| Formula | Case | Method | Remark | Result |
|---|---|---|---|---|
| amorphous indium zinc oxide with an atomic In:Zn ratio of 1:3 | In atom (neighbours O at 2.07, 2.16, 2.19, 2.21 and 2.24 Å; nearest metal Zn at 2.93 Å; 2.05 Å from the defect) at an O vacancy (charge +1; the missing O was bonded to 1 In and 3 Zn; nearest metals Zn at 1.6 Å, In at 2.1 Å, Zn at 2.1 Å, Zn at 2.5 Å and Zn at 3.1 Å) | LAK on r2SCAN geometries | a learned potential made the glass; it may ionize in a larger cell; this form is never the stable one in HSE06 | s-like net spin within the atom's PAW radius 0.007 electrons; p-orbital spin population in the atom's PAW sphere 0.002 electrons; d spin density integrated over the atom's PAW sphere 0.002 electrons |
| amorphous gallium zinc oxide with an atomic Ga:Zn ratio of 1:5 | O atom (neighbours Ga at 1.86 Å (which has 4 O), Zn at 1.95 Å (3 O), Zn at 2.00 Å (4 O), Zn at 2.02 Å (4 O); 3.37 Å from the defect) at an O vacancy (charge +1; the missing O was bonded to 4 Zn; nearest metals Zn at 1.8 Å, Zn at 1.9 Å, Zn at 2.4 Å, Zn at 3.0 Å and Zn at 3.1 Å) | HSE06 on r2SCAN geometries | a learned potential made the glass; this form is never the stable one in HSE06 | s-like net spin within the atom's PAW radius 0.004 electrons; p-orbital spin population in the atom's PAW sphere 0.033 electrons |
| InGaZnO4 (amorphous, quench rate = 3 K/ps) | O atom (neighbours Ga at 1.88 Å (which has 3 O), Ga at 1.88 Å (4 O), Zn at 2.09 Å (4 O); 2.52 Å from the defect) at an O vacancy (charge +1; the missing O was bonded to 2 Ga and 2 Zn; nearest metals Ga at 1.8 Å, Zn at 2.0 Å, Zn at 2.3 Å, Ga at 2.4 Å and Ga at 3.6 Å) | r2SCAN | a learned potential made the glass; this form is never the stable one in HSE06 | s-like net spin within the atom's PAW radius 0.005 electrons; p-orbital spin population in the atom's PAW sphere 0.048 electrons |
| amorphous indium zinc oxide with an atomic In:Zn ratio of 1:5 | O atom (neighbours Zn at 1.95 Å (which has 3 O), Zn at 2.00 Å (4 O), Zn at 2.02 Å (3 O), Zn at 2.06 Å (4 O); 2.53 Å from the defect) at an O vacancy (charge +1; the missing O was bonded to 1 In and 3 Zn; nearest metals Zn at 1.3 Å, Zn at 1.7 Å, Zn at 2.3 Å, In at 2.6 Å and Zn at 3.3 Å) | LAK on r2SCAN geometries | a learned potential made the glass; it may ionize in a larger cell; this form is never the stable one in HSE06 | s-like net spin within the atom's PAW radius 0.008 electrons; p-orbital spin population in the atom's PAW sphere 0.061 electrons |
| amorphous multicomponent oxide with In, Ga and Zn cations in a mole ratio of 3:1:1 | In atom (neighbours O at 2.14, 2.14, 2.15, 2.18 and 2.22 Å; nearest metal Zn at 3.02 Å; 4.5 Å from the defect) at an O vacancy (charge +1; the missing O was bonded to 3 In and 1 Zn; nearest metals In at 2.1 Å, In at 2.3 Å, Zn at 2.6 Å, In at 2.7 Å and Zn at 2.9 Å) | r2SCAN | a learned potential made the glass; it may ionize in a larger cell; this form is never the stable one in HSE06 | s-like net spin within the atom's PAW radius 0.005 electrons; p-orbital spin population in the atom's PAW sphere 0.000 electrons; d spin density integrated over the atom's PAW sphere 0.000 electrons |
| amorphous gallium zinc oxide with an atomic Ga:Zn ratio of 5:1 | Ga atom (neighbours O at 1.84, 1.84, 1.86 and 1.88 Å; nearest metal Ga at 3.01 Å; 4.28 Å from the defect) at interstitial H (charge 0; as H on metal; nearest metals Zn at 1.8 Å, Zn at 2.3 Å, Ga at 2.5 Å, Ga at 2.9 Å and Ga at 3.1 Å) | HSE06 on r2SCAN geometries | a learned potential made the glass; this form is never the stable one in HSE06 | s-like net spin within the atom's PAW radius 0.002 electrons; p-orbital spin population in the atom's PAW sphere 0.003 electrons; d spin density integrated over the atom's PAW sphere 0.001 electrons |
| amorphous In-Ga-Zn oxide (In:Ga:Zn = 1:3:6) | Ga atom (neighbours O at 1.79, 1.86 and 1.86 Å; nearest metal Zn at 2.55 Å; 1.63 Å from the defect) with the most spin in its sphere at an O vacancy (charge +1; the missing O was bonded to 1 Ga and 2 Zn; nearest metals Ga at 1.6 Å, Zn at 1.7 Å, Zn at 2.6 Å, Ga at 3.0 Å and Zn at 3.7 Å) | LAK on r2SCAN geometries | a learned potential made the glass; this form is never the stable one in HSE06 | s-like net spin within the atom's PAW radius 0.052 electrons; p-orbital spin population in the atom's PAW sphere 0.095 electrons; d spin density integrated over the atom's PAW sphere 0.014 electrons |
| amorphous multicomponent oxide with In, Ga and Zn cations in a mole ratio of 2:1:1 | O atom (neighbours Zn at 1.97 Å (which has 4 O), In at 2.02 Å (4 O), In at 2.23 Å (6 O), In at 2.48 Å (6 O); 2.42 Å from the defect) at an O vacancy (charge +1; the missing O was bonded to 2 In and 2 Zn; nearest metals Zn at 1.8 Å, Zn at 1.9 Å, In at 2.0 Å, In at 2.4 Å and Ga at 3.7 Å) | HSE06 on r2SCAN geometries | a learned potential made the glass; it may ionize in a larger cell; this form is never the stable one in HSE06 | s-like net spin within the atom's PAW radius 0.006 electrons; p-orbital spin population in the atom's PAW sphere 0.042 electrons |
| amorphous multicomponent oxide with In, Ga and Zn cations in a mole ratio of 1:3:2 | H atom (neighbours Zn at 1.60 Å (which has 4 O); nearest O at 2.52 and 2.56 Å) with the most spin in its sphere at interstitial H (charge 0; as H on metal; nearest metals Zn at 1.6 Å, Ga at 2.5 Å, Zn at 2.8 Å, Ga at 3.0 Å and In at 3.2 Å) | HSE06 on r2SCAN geometries | a learned potential made the glass; the structure isn't a minimum in HSE06; this form is never the stable one in HSE06 | s-like net spin within the atom's PAW radius 0.242 electrons |
| amorphous indium gallium oxide with an atomic In:Ga ratio of 1:2 | In atom (neighbours O at 2.12, 2.12, 2.13, 2.17, 2.39 and 2.47 Å; nearest metal Ga at 3.19 Å; 4.44 Å from the defect) at an O vacancy (charge +1; the missing O was bonded to 3 Ga; nearest metals Ga at 1.6 Å, Ga at 1.9 Å, Ga at 2.2 Å, In at 3.2 Å and Ga at 3.7 Å) | LAK on r2SCAN geometries | a learned potential made the glass; this form is never the stable one in HSE06 | s-like net spin within the atom's PAW radius 0.005 electrons; p-orbital spin population in the atom's PAW sphere 0.003 electrons; d spin density integrated over the atom's PAW sphere 0.001 electrons |
| amorphous multicomponent oxide with In, Ga and Zn cations in a mole ratio of 1:2:1 | O atom (neighbours Ga at 1.81 Å (which has 3 O), Zn at 1.98 Å (4 O), In at 2.12 Å (5 O); 2.99 Å from the defect) at an O vacancy (charge +1; the missing O was bonded to 1 In, 2 Ga and 1 Zn; nearest metals Ga at 1.8 Å, In at 1.9 Å, Ga at 2.1 Å, Zn at 2.5 Å and Zn at 3.5 Å) | r2SCAN | a learned potential made the glass; this form is never the stable one in HSE06 | s-like net spin within the atom's PAW radius 0.004 electrons; p-orbital spin population in the atom's PAW sphere 0.068 electrons |
| amorphous Ga-Zn oxide (Ga:Zn = 1:2) | O atom (neighbours Zn at 1.98 Å (which has 4 O), Ga at 2.00 Å (3 O), Zn at 2.06 Å (4 O), Zn at 2.31 Å (4 O); 4.35 Å from the defect) at an O vacancy holding one H (charge 0; as H on metal; the missing O was bonded to 1 Ga and 3 Zn; nearest metals Zn at 1.7 Å, Zn at 1.9 Å, Zn at 2.3 Å, Ga at 2.7 Å and Zn at 3.3 Å) | HSE06 on r2SCAN geometries | a learned potential made the glass; this form is never the stable one in HSE06 | s-like net spin within the atom's PAW radius 0.017 electrons; p-orbital spin population in the atom's PAW sphere 0.087 electrons |